Calculated properties

intermetallic KMg2Zn2Bi3 (No. 166) by HSE (remark: doubtful: it includes the strain energy of another functional's geometry) => energy of mixing ΔE_mix (reference states: KMg4Bi3 and KZn4Bi3, both in space group R-3m) -28.66 meV atom⁻¹